Simulation summary

## triclinic Br3INb2O2 [P1], uniaxial strain ∥ [010]: +3%, transverse dimensions constant
rVV10 results
computed electronic band gap: 0.68 eV

## trigonal OSr3Te2 [P-3m1]
hybrid DFT (HSE06) results
computed electronic band gap: 2.10 eV